Ba4Te3Se in Im-3m, cubic was studied in MS-PBEl, where its E_f equals -1.78 eV atom⁻¹. The (110) surface of AgCu3 in P4/mmm (11.4 Å film) was studied in MACE-MPA-0 (machine-learned potential), where its surface formation energy equals 1.11 J/m^2. Within mBEEF, Pt substituting for Ni in Ni2As in Fm-3m (1 in 16) is found to have a DOS within ~0.4 eV of E_F of 0.789 states/eV per atom. La4Ti2N4TeS3 in Amm2 was studied in GGA-PBEsol, where its E_f equals -1.86 eV atom⁻¹. Tantalum-site manganese in TaIrSi in Pnma, orthorhombic (1 in 8) was studied in GGA-PBEsol, where its substitution energy E_sub equals 1.54 eV. Within optB88-vdW, the BaLa2Zn3(110) surface in P4/mmm, tetragonal (8.0 Å film) is found to have a DOS within ~0.2 eV of E_F of 0.934 states/eV per atom. Within r²SCAN, the Hf2Zn(100) surface in I4/mmm, tetragonal (8.0 Å film) is found to have a DOS within ~0.2 eV of E_F of 0.942 states/eV per atom. Within HSE, P substituting for Sb in Ba6PtSb2 in P31m (1 in 6) is found to have a DOS within ~0.4 eV of E_F of 0.712 states/eV per atom. Within vdW-DF3-opt2, the Ba3Ca(11-20) surface in P-6m2, hexagonal (6.3 Å film) (remark: doubtful: it includes the strain energy of another functional's geometry) is found to have a surface formation energy of 0.43 J/m^2. Within GGA-PBEsol, the LuZn2(110) surface in Imma, orthorhombic (7.3 Å film) is found to have a DOS within ~0.2 eV of E_F of 0.610 states/eV per atom. the NbNiAs(001) surface in Pnma, orthorhombic (10.8 Å film) was studied in HSE, where its calculated band-gap energy equals 0.00 eV. Palladium-site iron (site 1 of 2) in YPd4Au3 in Pmma, orthorhombic (1 in 16) was studied in GGA-PBEsol, where its cell parameter a equals 9.209 angstrom, its length of lattice vector b equals 5.910 angstrom, its unit cell dimension c equals 4.876 angstrom, its mean dopant–neighbour distance over the 12 closest atoms equals 2.846 angstrom and its relative change in mean atomic volume equals -0.156 %. Within GGA-PBEsol, oxygen-site sulfur in K2H2MnOF5 in P2_1/m, monoclinic (1 in 4) (remark: not the ground state) is found to have a substitution energy E_sub of 3.04 eV. Within PET-OMAD-S (machine-learned potential), sulfur-site selenium (6-fold site) in Ta3S4 in P6_3/m, hexagonal (1 in 16) is found to have a substitution energy E_sub of 0.94 eV. Al2Ga2N2PSb in Amm2, orthorhombic was studied in rMGGAC, where its DOS within ~0.4 eV of E_F equals 0.126 states/eV per atom. the HgZn2Te3(010) surface in Cc, monoclinic (19.8 Å film) was studied in r²SCAN, where its surface formation energy equals 0.24 J/m^2. Hf2Pt2S3Se5 in P3m1, trigonal was studied in HISS, where its calculated largest spacing between adjacent energy levels near the Fermi level equals 0.966 eV and its calculated E_gap (HOMO-LUMO) equals 0.966 eV. Gallium-site aluminum (site 2 of 3) in ScFe6Ga6 in C2/m, monoclinic (1 in 12) was studied in GGA-PBEsol (remark: doubtful: it relaxed to a cell whose proportions differ from the given one's by over 8%), where its DOS within ~0.4 eV of E_F equals 0.564 states/eV per atom, its spin polarization around the Fermi energy equals -24.03 %, its total spin moment per cell equals 20.58 μ_B and its maximum atom-resolved spin moment equals 1.866 μ_B. Within PET-OMat-S (machine-learned potential), In5N3As2 in R-3m, rhombohedral is found to have an incompressibility of 96 GPa. A neutral niobium vacancy (site 2 of 3) in Nb10Ge7 in P-31m, trigonal (34-atom cell) was studied in HSE12, where its DOS within ~0.4 eV of E_F equals 0.384 states/eV per atom. Within LDA, the Pt5Ni4Cu(110) surface in P4/mmm, tetragonal (7.6 Å film) is found to have a DOS within ~0.2 eV of E_F of 1.688 states/eV per atom, a spin polarization around the Fermi energy of -42.73 % and a maximum atom-resolved spin moment of 0.653 μ_B. Within mBEEF, BiAsSe3 in R3m is found to have a m_h* (harmonic average over directions) of 0.683 m_0. MoCo2Cu in I4/mmm, tetragonal was studied in GGA-PBEsol (remark: doubtful: it relaxed to a cell whose proportions differ from the given one's by over 8%), where its DOS within ~0.4 eV of E_F equals 0.790 states/eV per atom, its polycrystalline shear modulus in the Voigt-Reuss-Hill approximation equals 110.7 GPa, its Young's modulus (Voigt–Reuss–Hill average) equals 291.1 GPa, its Voigt-Reuss-Hill Poisson ratio ν_VRH equals 0.316, its longitudinal sound speed in the polycrystalline material equals 6.404 km/s and its isotropic aggregate V_S equals 3.324 km/s. Neutral antisite iridium on the scandium sublattice in Sc2ZrIr9 in P4/mmm, tetragonal (24-atom cell, from the pure elements) was studied in HSE (remark: doubtful: it includes the strain energy of another functional's geometry), where its defect formation enthalpy ΔH_f equals 2.39 eV. Within HISS, the (110) surface of V2MoAu in P4/mmm (6.6 Å film) is found to have a workfunction of 4.67 eV. Within GGA-PBEsol, a sheet of NiNb2S4Se2 in C2/m (1 layer) is found to have a workfunction of 5.40 eV. Sulfur-site antimony (site 1 of 3) in Cd2Zn4S3Se3 in P3m1, trigonal (1 in 12) was studied in r2SCAN+rVV10 (remark: doubtful: the moment doesn't fit the electron count, so bands are partly filled on this k-mesh), where its total spin moment per cell equals 0.556 μ_B and its maximum atom-resolved spin moment equals 0.131 μ_B. The (11-20) surface of TaWMo4Al2 in R-3m (11.1 Å film) was studied in HSE, where its calculated band-gap energy equals 0.00 eV. the Co4Ni(010) surface in Immm, orthorhombic (5.2 Å film) was studied in GGA-PBEsol, where its workfunction equals 4.91 eV. A two-dimensional (2D) nanosheet of LaH2I in P-3m1, trigonal (2 layers) was studied in HSE06+D3, where its vertical height h between the lowest and highest atoms equals 19.39 angstrom and its mean interlayer distance equals 11.52 angstrom. the NbCo(010) surface in Pnma, orthorhombic (4.0 Å film) was studied in mBEEF, where its workfunction equals 4.49 eV. Within EAM (force field), the Ta6Mo5Co(001) surface in Immm, orthorhombic (20.2 Å film) is found to have a surface formation energy of 2.22 J/m^2.